Calculated properties

When Na3TaSb2O9 (space group P-3m1, no. 164) is calculated with DFT-LDA, the density is 5.935 g/cm³, the mean distance to the nearest neighbour is 2.110 Å, the lattice constant a is 5.520 Å, the lattice constant c is 6.759 Å, the mean distance from Ta to its 6 nearest neighbours is 1.953 Å and the mean distance from Sb to its 6 nearest neighbours is 1.950 Å. We ran GGA-PBEsol on Ga2B4N3P3 (space group Cm) and found that its density is 3.294 g/cm³, its mean distance to the nearest neighbour is 1.649 Å, its lattice constant a is 14.51 Å, its lattice constant b is 2.895 Å, its lattice constant c is 9.121 Å and its β of the conventional cell is 123.3 °. When HfTiMo2S4Te4 (space group P3m1, no. 156) is calculated with PBE+D3(BJ), the density is 6.721 g/cm³, the mean distance to the nearest neighbour is 2.553 Å, the lattice constant a is 3.424 Å, the lattice constant c is 25.73 Å, the mean distance from Ti to its 3 nearest neighbours is 2.382 Å and the mean distance from Hf to its 3 nearest neighbours is 2.483 Å. When FeCo2Pd5 (space group Pm) is calculated with GGA-PBEsol, the density is 10.99 g/cm³, the mean distance to the nearest neighbour is 2.562 Å, the lattice constant a is 5.442 Å, the lattice constant b is 2.682 Å, the lattice constant c is 7.303 Å and the β of the conventional cell is 90.13 °. When Ga2Al2As3P (space group Fmm2, no. 42) is calculated with GGA-PBEsol, the density is 4.210 g/cm³, the mean distance to the nearest neighbour is 2.404 Å, the lattice constant a is 7.945 Å, the lattice constant b is 7.947 Å, the lattice constant c is 11.22 Å and the mean distance from P to its 4 nearest neighbours is 2.376 Å. When Ge2Sb2Se2Te2S (space group Cm, no. 8) is calculated with GGA-PBE, the density is 5.187 g/cm³, the mean distance to the nearest neighbour is 2.645 Å, the lattice constant a is 13.38 Å, the lattice constant b is 5.909 Å, the lattice constant c is 9.243 Å and the β of the conventional cell is 133.1 °. We ran GGA-PBEsol on Hf3Ru3BiP2 (space group P-6, no. 174) and found that its density is 12.59 g/cm³, its mean distance to the nearest neighbour is 2.560 Å, its lattice constant a is 6.650 Å, its lattice constant c is 3.823 Å and its mean distance from P to its 9 nearest neighbours is 2.568 Å. When tetragonal NaTaO3 (space group P4/mbm, no. 127) is calculated with GGA-PBEsol, the density is 7.012 g/cm³, the mean distance to the nearest neighbour is 2.086 Å, the lattice constant a is 5.491 Å, the lattice constant c is 3.958 Å and the mean distance from Ta to its 6 nearest neighbours is 1.980 Å. Experiment gives it a = 5.508, c = 3.882 Å (tetragonal perovskite, powder, sol-gel, 50 nm crystallites, X-ray diffraction). Experiment gives NaTaO3 (Pnma) a density of 7.127 g/cm³ (single crystal). We ran GGA-PBEsol on CaY2Te3Se (space group Pm) and found that its density is 5.137 g/cm³, its mean distance to the nearest neighbour is 2.953 Å, its lattice constant a is 7.320 Å, its lattice constant b is 4.233 Å, its lattice constant c is 7.540 Å and its β of the conventional cell is 109.9 °. We ran r2SCAN meta-GGA on In5AlAs6 (space group Pmm2, no. 25) and found that its density is 5.297 g/cm³, its mean distance to the nearest neighbour is 2.579 Å, its lattice constant a is 4.267 Å, its lattice constant b is 12.82 Å, its lattice constant c is 6.022 Å and its mean distance from As to its 4 nearest neighbours is 2.614 Å. We ran GGA-PBE on RbCd2Hg2As3 (space group P-4m2, no. 115) and found that its density is 7.120 g/cm³, its mean distance to the nearest neighbour is 2.885 Å, its lattice constant a is 5.160 Å, its lattice constant c is 8.202 Å, its mean distance from Hg to its 5 nearest neighbours is 2.967 Å and its mean distance from Cd to its 5 nearest neighbours is 2.960 Å. When CSiO4 (space group P321, no. 150) is calculated with GGA-PBE, the density is 2.481 g/cm³, the mean distance to the nearest neighbour is 1.484 Å, the lattice constant a is 4.470 Å, the lattice constant c is 8.050 Å and the mean distance from C to its 4 nearest neighbours is 1.430 Å. We ran r2SCAN meta-GGA on V4Fe4BiAs3 (space group P-43m, no. 215) and found that its density is 8.256 g/cm³, its mean distance to the nearest neighbour is 2.387 Å, its lattice constant a is 5.574 Å, its mean distance from As to its 4 nearest neighbours is 2.388 Å and its mean distance from Bi to its 4 nearest neighbours is 2.494 Å. When Yb2SeS (space group P4/mmm) is calculated with r2SCAN meta-GGA, the density is 8.211 g/cm³, the mean distance to the nearest neighbour is 2.848 Å, the mean distance from Se to its 6 nearest neighbours is 2.848 Å and the mean distance from S to its 6 nearest neighbours is 2.848 Å. When CsRbNaScF6 (space group F-43m) is calculated with GGA-PBEsol, the density is 4.043 g/cm³, the mean distance to the nearest neighbour is 2.261 Å, the lattice constant a is 8.696 Å, the mean distance from Rb to its 12 nearest neighbours is 3.079 Å and the mean distance from Cs to its 12 nearest neighbours is 3.079 Å. We ran r2SCAN meta-GGA on Ba3SrZr2O8 (space group Amm2) and found that its density is 5.790 g/cm³, its mean distance to the nearest neighbour is 2.236 Å, its lattice constant a is 5.910 Å, its lattice constant b is 5.910 Å, its lattice constant c is 13.30 Å and its mean distance from Sr to its nearest neighbour is 2.575 Å. When KNaBi2Hf4O12 (space group Pmm2, no. 25) is calculated with GGA-PBEsol, the density is 8.309 g/cm³, the mean distance to the nearest neighbour is 2.103 Å, the lattice constant a is 5.730 Å, the lattice constant b is 8.207 Å, the lattice constant c is 5.890 Å and the mean distance from K to its 20 nearest neighbours is 3.212 Å. We ran GGA-PBE on Hg4Zn4SeS3Te4 (space group Pm) and found that its density is 6.360 g/cm³, its mean distance to the nearest neighbour is 2.580 Å, its lattice constant a is 7.425 Å, its lattice constant b is 4.296 Å, its lattice constant c is 14.54 Å and its β of the conventional cell is 99.86 °. We ran GGA-PBEsol on La2Y2Sc3AlO12 (space group P-4, no. 81) and found that its density is 5.606 g/cm³, its mean distance to the nearest neighbour is 2.055 Å, its lattice constant a is 5.508 Å, its lattice constant c is 7.902 Å, its mean distance from Al to its 6 nearest neighbours is 1.922 Å and its mean distance from Sc to its 6 nearest neighbours is 2.046 Å. When Si2GeC (space group P-4m2, no. 115) is calculated with GGA-PBEsol, the density is 3.907 g/cm³, the mean distance to the nearest neighbour is 2.059 Å, the mean distance from Ge to its 4 nearest neighbours is 2.333 Å and the mean distance from C to its 4 nearest neighbours is 1.967 Å. We ran GGA-PBEsol on Na3AgSb4Se7S (space group Cm, no. 8) and found that its density is 5.332 g/cm³, its mean distance to the nearest neighbour is 2.802 Å, its lattice constant a is 14.09 Å, its lattice constant b is 8.101 Å, its lattice constant c is 8.216 Å and its β of the conventional cell is 124.0 °. We ran DFT-LDA on YScGa2N4 (space group P2/m) and found that its density is 6.325 g/cm³, its mean distance to the nearest neighbour is 2.170 Å, its lattice constant a is 5.291 Å, its lattice constant b is 3.170 Å, its lattice constant c is 5.492 Å and its β of the conventional cell is 110.2 °. When ordered Al0.75In0.25As (space group P-43m, no. 215) is calculated with r2SCAN meta-GGA, the density is 4.261 g/cm³, the mean distance to the nearest neighbour is 2.487 Å, the lattice constant a is 5.780 Å and the mean distance from Al to its 4 nearest neighbours is 2.470 Å. We ran r2SCAN meta-GGA on AuIn (space group Pm, no. 6) and found that its density is 11.93 g/cm³, its mean distance to the nearest neighbour is 2.798 Å, its lattice constant a is 6.893 Å, its lattice constant b is 3.893 Å, its lattice constant c is 8.506 Å and its β of the conventional cell is 108.1 °. When Y3Ga2InN6 (space group Cm, no. 8) is calculated with GGA-PBEsol, the density is 6.685 g/cm³, the mean distance to the nearest neighbour is 2.201 Å, the lattice constant a is 16.70 Å, the lattice constant b is 3.277 Å, the lattice constant c is 5.787 Å and the β of the conventional cell is 108.3 °. We ran PBE+D3(BJ) on Sn2S3Te (space group P21/m) and found that its density is 5.100 g/cm³, its mean distance to the nearest neighbour is 2.616 Å, its lattice constant a is 8.769 Å, its lattice constant b is 3.779 Å, its lattice constant c is 9.080 Å and its β of the conventional cell is 93.66 °. We ran GGA-PBE on SiGe (space group Iba2) and found that its density is 4.181 g/cm³, its mean distance to the nearest neighbour is 2.397 Å, its lattice constant a is 6.839 Å, its lattice constant b is 6.841 Å, its lattice constant c is 6.839 Å and its mean distance from Si to its 4 nearest neighbours is 2.429 Å. We ran GGA-PBEsol on AlInSc2O6 (space group R3, no. 146) and found that its density is 4.948 g/cm³, its mean distance to the nearest neighbour is 1.977 Å, its lattice constant a is 5.218 Å, its lattice constant c is 13.99 Å, its mean distance from In to its 6 nearest neighbours is 2.207 Å and its mean distance from Al to its 6 nearest neighbours is 1.942 Å. We ran GGA-PBEsol on TiSn2GeO8 (space group P-1, no. 2) and found that its density is 6.097 g/cm³, its mean distance to the nearest neighbour is 1.939 Å, its lattice constant a is 4.676 Å, its lattice constant b is 5.527 Å, its lattice constant c is 5.545 Å and its mean distance from Sn to its 6 nearest neighbours is 2.061 Å. When Zn2CdS3 (space group Cmc21) is calculated with GGA-PBE, the density is 4.274 g/cm³, the mean distance to the nearest neighbour is 2.394 Å, the lattice constant a is 11.88 Å, the lattice constant b is 6.866 Å, the lattice constant c is 6.464 Å and the mean distance from Cd to its 4 nearest neighbours is 2.565 Å. We ran GGA-PBEsol on Au4PbSiP2Sb2 (space group Amm2, no. 38) and found that its density is 9.652 g/cm³, its mean distance to the nearest neighbour is 2.417 Å, its lattice constant a is 10.81 Å, its lattice constant b is 3.566 Å, its lattice constant c is 11.86 Å and its mean distance from Pb to its nearest neighbour is 2.969 Å. When ScGaO3 (space group R3c, no. 161) is calculated with GGA-PBEsol, the density is 5.087 g/cm³, the mean distance to the nearest neighbour is 1.960 Å, the lattice constant a is 5.172 Å, the lattice constant c is 13.75 Å, the mean distance from Sc to its 6 nearest neighbours is 2.114 Å and the mean distance from Ga to its 6 nearest neighbours is 2.022 Å.